DFT results

compound  symmetry  case  method  remark  result
GeSi4C7  P-6  -  GFN1-xTB (tight binding)  doubtful: it relaxed to a cell whose proportions differ from the given one's by over 8%  directional harmonic mean hole mass ⟨1/mh*⟩⁻¹ 0.621 m_0
TiHfSi2  Pmm2  on the lattice of TiTaSi2  rSCAN  -  near-Fermi-level density of states (DOS, window half-width ≈ 0.2 eV) 0.513 states/eV per atom; mean magnitude of the group velocity on the Fermi surface 4.368 10⁵ m/s